DFT results

the (0001) TaAlSi surface (P3212) (11.2 Å thick layer) was studied in MS-B86bl, where its surface energy σ equals 2.09 J m-2.
the (100) Sr2As surface (I4/mmm) (11.9 Å thick layer) was studied in HSE06 (remark: doubtful: it includes the strain energy of another functional's geometry), where its surface energy σ equals 0.46 J m-2.
Within vdW-DF3-opt1, the (100) surface of MoPt2 (Immm) (8.2 Å film) (remark: doubtful: it includes the strain energy of another functional's geometry) is found to have a surface energy σ of 2.77 J m-2.
Within LDA, the (100) Cr3Rh4 surface (I4/mmm) (5.3 Å thick layer) (remark: doubtful: it includes the strain energy of another functional's geometry) is found to have a surface energy σ of 3.04 J m-2.
the (110) FeCoAl2 surface (Fm-3m) (8.0 Å thick layer) was studied in SevenNet-0 (machine-learned potential), where its surface energy σ equals 1.94 J m-2.
The (110) surface of PdNiIn2 (Fm-3m) (9.0 Å film) was studied in MACE-MPA-0 (machine-learned potential), where its surface energy σ equals 0.68 J m-2.
The (11-20) surface of BaMnWO6 (P312) (10.2 Å film) was studied in HSE06, where its surface energy σ equals 0.80 J m-2.
Within EAM (force field), the (110) Ta2AuAl surface (P4mm) (4.0 Å thick layer) is found to have a surface energy σ of 1.43 J m-2.
the (110) lanthanum antimonide surface (P4/mmm) (17.5 Å thick layer) was studied in optB86b-vdW, where its surface energy σ equals 0.89 J m-2.
The (110) surface of ScAg2Zn (Cmcm) (10.2 Å film) was studied in PET-OMat-S (machine-learned potential), where its surface energy σ equals 0.98 J m-2.
the (11-20) BaIrGaO6 surface (P312) (10.4 Å thick layer) was studied in MACE-MPA-0 (machine-learned potential), where its surface energy σ equals 0.57 J m-2.
the (100) Ti4Nb4Zn surface (I4/mmm) (18.7 Å thick layer) was studied in BEEF-vdW (remark: doubtful: it includes the strain energy of another functional's geometry), where its surface energy σ equals 2.16 J m-2.
the (10-10) PdNiIn3 surface (P-3m1) (3.8 Å thick layer) was studied in LDA (remark: doubtful: it includes the strain energy of another functional's geometry), where its surface energy σ equals 1.55 J m-2.
the (10-10) FeCo3 surface (P-3m1) (8.5 Å thick layer) was studied in HSE06 (remark: doubtful: it includes the strain energy of another functional's geometry), where its surface energy σ equals 1.67 J m-2.
the (100) MgSc2Sn2 surface (P4/mbm) (11.1 Å thick layer) was studied in r²SCAN+rVV10, where its surface energy σ equals 1.33 J m-2.
Within r²SCAN+rVV10, the (110) Ta2SnO6 surface (C2/m) (7.1 Å thick layer) (remark: doubtful: it includes the strain energy of another functional's geometry) is found to have a surface energy σ of 0.70 J m-2.